Computed values

crystal & symmetry & case & theory & remark & surface energy [J/m2] \\
\hline
Ga15PbSnSb15 & R3m & (11-20) surface & r2SCAN+rVV10 & - & 0.67 \\
ThCo$_{2}$PrLaSrO$_{8}$ & Cm & (111) surface & DFT (r2SCAN) & - & 0.95 \\
BaSr2BiBr3 & P4/mmm & (101) surface & DFT (r2SCAN) & - & 0.38 \\
Ag15Cd4O20 & R3c & (01-12) surface & DFT (r2SCAN) & - & 0.87 \\
Sc$_{5}$Te$_{4}$Se$_{4}$ & P1 & (110) surface & r2SCAN+rVV10 & - & 0.52 \\
Pb$_{2}$Ag$_{3}$Ge$_{3}$P$_{6}$ & I$\bar{4}$3m & (321) surface & DFT (r2SCAN) & perhaps lowered by a distortion & 0.82 \\
ScH$_{2}$Cl & P$\bar{3}$m1 & (0001) surface & DFT (r2SCAN) & - & 0.02 \\
Ga$_{2}$TaLi & P4/mmm & (101) surface & DFT (PBEsol) & - & 1.56 \\